Simulation summary

The point defect As_{Si} in beta-trisilicon tetranitride (charge -3, atom: Si with 4 N at 1.71 to 1.79 Å and 1 As at 2.39 Å, 2.4 Å from the defect) was studied in DFT-r2SCAN, where its Si Bader charge q (ground state) equals 3.02 e and its Δq_Bader(Si) relative to the pristine bulk equals -0.06 e. Within HSE06 on r2SCAN geometries, an O atom (neighbours In at 2.14 Å (which has 6 O), In at 2.15 Å (5 O), In at 2.20 Å (5 O), In at 2.53 Å (5 O); 2.52 Å from the defect) at an O vacancy (charge +1; the missing O was bonded to 3 In; nearest metals In at 2.0 Å, In at 2.0 Å, In at 2.2 Å, Ga at 3.5 Å and Zn at 3.7 Å) in amorphous indium gallium zinc oxide with an atomic ratio of In:Ga:Zn = 3:1:2 (remark: a learned potential made the glass; this form is never the stable one in HSE06) is found to have a s-orbital spin population in the atom's PAW sphere of 0.009 electrons and a n_p↑ − n_p↓ within the atomic PAW sphere of 0.035 electrons. A C atom (bonded to H, N and C; one of 2 alike) of intact adsorbed pyridine on Cu(111) (clean surface) (1.14 nm⁻² coverage) was studied in PBEsol ΔSCF on r2SCAN+rVV10 geometries (remark: not checked against measurements), where its core-level C 1s binding-energy shift (relative to C bonded to H, N and C in gaseous pyridine, after adding the adsorbate-free surface's work function) equals -1.18 eV. the P_Si–H complex near the Si(001)/SiO2 interface (3.7 Å deep in Si, measured from interface 1) was studied in DFT-r2SCAN (remark: one site in one model; one charge is only metastable; its depth differs with its charge; the same calculation in HSE06 missed its lab check), where its thermodynamic transition level ε(+2/+1) relative to the Si valence band maximum equals -0.05 eV. HfO2 (Pca2₁) doped with Ti at 6.25% of the cation sublattice (stress-free, one SQS (Hf30Ti2O64), homogeneous switching, polar layers become spacers and spacers become polar) was studied in HSE06 on r2SCAN+rVV10 geometries (remark: not checked against measurements; may be too low, as this method's own top may lie elsewhere), where its energy barrier to polarisation reversal, ΔE_b equals 25.6 meV per formula unit. HF adsorbed on Si(100)-(2×1), with one H on each dimer atom (coverage 0.85 per nm², intact) was studied in r2SCAN+rVV10, where its closest nonbonded H···H contact between adsorbate and surface equals 1.77 angstrom and its largest F-H bond length change upon adsorption equals 0.011 angstrom. Within r2SCAN+rVV10, the reaction H* + H* → H2(g) (recombinative desorption) at neighbouring atoms of two dimers in one row (Ge-H and Ge-H) on otherwise clean Ge(001)-2×1 with its in-plane lattice constant strained by +1.5% (in-plane supercell area 2.64 nm²) (remark: this method missed its lab check on barriers) is found to have an activation energy of 1.58 eV and a reverse barrier from the adsorbed products of 0.60 eV. The reaction B-O + NH3 → B-NH2 + H-O of one molecule with one B-O bond in B/P co-doped amorphous silica (3 B and 2 P per 14 Si, Si28B6P4O75 supercell) (local environment of one typical 1.36 Å bond: 3 O around the attacked B, 1 B and 1 Si around the departing O, with a 127° bond angle at the latter) was studied in r2SCAN on r2SCAN+rVV10 geometries (remark: barely checked against measurements; the glass is a bond-switching model; probably about 0.2 eV too low, to judge by coupled cluster on molecules), where its TS energy (relative to the isolated molecule and bare glass) equals 1.20 eV and its barrier to reaction from the molecule's energetically most favourable state beside the bond equals 1.76 eV. A H_{i}-La_{Hf} pair in monoclinic hafnium zirconate (HfZrO4) (Pc) (polar orthorhombic phase, Hf and Zr in alternate (001) planes, charge 0, C1 symmetry, local vibrational mode: the highest of 2, mainly a stretch of O-H) was studied in HSE06 at r2SCAN's lattice, where its harmonic wavenumber equals 3649 cm^-1. Within RPBE//rev-vdW-DF2, CpH(ads) → Cp(ads) + H(ads) on Si-terminated Mo3Si(110) is found to have an E_a from the adsorbed reactant of 0.67 eV and an E_TS − E(gas-phase reactant) of 0.59 eV. Within HISS, V_O near the HfO2/Si(001) interface (in amorphous HfO2, 6.5 Å from interface 1 (HfO2 on the top Si(001) surface), site bonded to 3 Hf) (remark: one site in one model; a lower structure may be missing; the same calculation in HSE06 missed its lab check) is found to have a thermodynamic transition level ε(+2/+1) relative to the Si valence band maximum of 1.07 eV. An O atom (bonded to 3 In and 1 Zn; 3.90 Å from the defect) at interstitial H (charge +1; as a hydroxyl; nearest metals Zn at 2.6 Å, Zn at 2.6 Å, Zn at 2.7 Å, In at 2.9 Å and Ga at 3.1 Å) in amorphous InGaZnO4 (cooled at 270 K/ps) was studied in LAK on r2SCAN geometries (remark: such values missed their lab check; a learned potential made the glass), where its oxygen-17 quadrupolar coupling C_Q equals -2.98 MHz. The point defect Si_{Zr} in tetragonal dizirconium silicide (Zr2Si) (I4/mcm) was studied in RPBE + dilute-defect thermodynamics (remark: not checked against measurements), where its effective energy of formation of the defect at low temperature, stoichiometric crystal equals 2.31 eV. Within DFT-PBEsol, the point defect P_{i} in o-hafnium(IV) oxide (Pca21) (in the lowest-lying minimum on its diffusion path) (remark: a rival form or path lies close; not checked against measurements) is found to have a P_min (q = -1, E_F at VBM), lowest principal value of the elastic dipole tensor P_ij (P > 0 for expansion) of 18.0 eV, an intermediate principal component of the defect elastic dipole in charge state -1, Fermi energy at the valence-band maximum, positive for a defect that expands the host of 32.3 eV and a maximum eigenvalue of the elastic dipole tensor P_ij for q = -1 and E_F = E_VBM (positive = expansive) of 36.8 eV. Within PBE0-D3(BJ)/SMD//B3LYP-D4, Si–N bond rupture upon H3PO4 attack on the silicon nitride model compound Si(OH)F2-NHSiH3 in aqueous media (3 additional explicit H₂O, etchant at 1 mol L⁻¹, associative reaction path) (remark: this method missed its lab check) is found to have a G_rel of the reactant complex (RC) at 25 °C, with the infinitely separated reactants set to zero of 14.1 kJ mol⁻¹, a ΔG_TS1 relative to the sum of the isolated reactants (Si–O bond making, T = 25 °C) of 27.3 kJ mol⁻¹, a free-energy difference at 25 °C (first intermediate, an adduct, minus separated reactants) of 15.5 kJ mol⁻¹, a TS2 free energy referenced to the free reactants (H-transfer step, T = 25 °C) of 26.4 kJ mol⁻¹, a Gibbs free energy change from the separated reactants to the second intermediate, an adduct, at 25 °C of 1.2 kJ mol⁻¹ and a relative Gibbs energy of the post-reaction complex (25 °C, separated reactants as zero) of -33.7 kJ mol⁻¹. the gas-phase bond fission of CuCl(NH3) yielding Cu(NH3) + Cl was studied in B2GP-PLYP-D3(BJ)//ωB97X-D3(BJ) (remark: not checked against measurements), where its dissociation energy at 0 K equals 4.99 eV. The point defect S_{Rh} in cubic elemental rhodium (Rh) (Fm-3m) was studied in RPBE + defect scattering theory, where its Δρ_0/c in the dilute limit equals 4.25 μΩ cm per at.%. The point defect Pt_{Mo} in tetragonal moly disilicide (MoSi2) (I4/mmm) was studied in DFT-r2SCAN, where its relaxation volume in a 225-site supercell equals 2.1 Å^3, its shortest defect–Si distance equals 2.66 angstrom and its Bader charge of the Pt defect atom equals -1.20 e. The reaction Si2H6(g) → SiH3* + SiH3* (dissociative adsorption; SiH3 goes to the Si atom and SiH3 to the Ge atom) at the two atoms of one dimer (bare Si and bare Ge) on H-terminated Si(001)-(2×1) except at the reaction site (in-plane supercell area 2.36 nm²) was studied in transition-state theory on rev-vdW-DF2//r2SCAN+rVV10 (remark: r2SCAN+rVV10 missed its lab check on barriers), where its log10 k (s⁻¹) for barrier crossing from the adsorbed state, 800 °C equals 8.6 and its log10 k (s⁻¹) for barrier crossing from the adsorbed state, 1000 °C equals 9.1. Within transition-state theory on rev-vdW-DF2//r2SCAN+rVV10, the reaction [C6H5N]H* + MoCl5 → [C6H5N]MoCl4* + HCl at a full inhibitor layer of aniline (bound by aniline → C6H6N* + ½ H2; 2.6 per nm²) on bare Mo(110) (1.54 nm² cell, gas at 10 Pa) (remark: not checked against measurements; each molecule is taken to wait as the bound ion; with estimated vibrations) is found to have a log10 of the backward rate constant (s⁻¹) at 400 °C of 7.1, an activation energy from the local Arrhenius slope for gaseous product desorption at 400 °C of 0.42 eV, a log10 of the first-order rate constant for desorption of the gaseous product in s⁻¹ at 400 °C of 12.3 and a decadic logarithm of the reaction probability per incident molecule at 400 °C of -3.4. An O atom (neighbours Ga at 1.88 Å (which has 4 O), Ga at 1.89 Å (3 O), Ga at 1.92 Å (4 O); 3.13 Å from the defect) at an O vacancy (charge +1; the missing O was bonded to 3 Ga; nearest metals Ga at 1.8 Å, Ga at 1.8 Å, Ga at 2.6 Å, Ga at 3.5 Å and Ga at 3.5 Å) in amorphous Ga-Zn-O with Ga:Zn = 2:1 was studied in HSE06 on r2SCAN geometries (remark: a learned potential made the glass; this form is never the stable one in HSE06), where its s-orbital spin population in the atom's PAW sphere equals 0.007 electrons and its n_p↑ − n_p↓ within the atomic PAW sphere equals 0.056 electrons. The reaction O-[C4H12NSi]* + Ru(EtCp)2 → O-Ru(EtCp)* + [C4H12NSi]EtCp (Ru(EtCp)2 = bis(ethylcyclopentadienyl)ruthenium) at a full inhibitor layer of bis(dimethylamino)dimethylsilane (bound by SiMe2(NMe2)2 + H* → SiC4H12N* + C2H7N; 1.4 per nm²), less one molecule per cell, on model native oxide of Cu: Cu2O(100), bridging OH coverage 5.6 per nm² (at a gas pressure of 10 Pa, in a 1.43 nm² simulation cell) was studied in transition-state theory on optB88-vdW//r2SCAN+rVV10 (remark: not checked against measurements; from a constrained structure, not a true saddle; with estimated vibrations), where its log10 k_fwd (k_fwd in s⁻¹, adsorbed reactant) at 250 °C equals -31.4. Within transition-state theory on optB88-vdW//r2SCAN+rVV10, the reaction MoCp2H2 → C10H11Mo* + H* (by C-H scission; MoCp2H2 = bis(cyclopentadienyl)dihydridomolybdenum) on bare Ru(0001) slab (at a gas pressure of 10 Pa, in a 1.01 nm² simulation cell) (remark: r2SCAN+rVV10 missed its lab check on sticking probabilities; assumes that the H is carried off; crowded by its periodic images; the adsorbed molecule has a nearly broken bond) is found to have a log10(r_net / s⁻¹) per site at 150 °C, competing reactions neglected of 3.3, a log10(r_net / s⁻¹) per site at 250 °C, competing reactions neglected of 4.1, a log10(r_net / s⁻¹) per site at 350 °C, competing reactions neglected of 4.1 and a log10(r_net / s⁻¹) per site at 450 °C, competing reactions neglected of 4.1. a Si dangling-bond defect with one Si–O and two Si–Si back bonds near the interface of the HfO2/nitrided SiO2 bilayer on (001)-oriented Si (0.4 Å into the Si from interface 1, the upper (001) face of Si against SiO2, total charge 0, reaction: Si• + H2 → Si-H + H) was studied in HSE06 + transition-state theory with a kT/h prefactor (remark: one path at one site in one model; the released atom ends up bonded, not free; this method missed its lab check), where its lg(k_f/s⁻¹), ZPE-corrected, at 125 °C equals 3.7 and its lg(k_f/s⁻¹), ZPE-corrected, at 400 °C equals 7.7.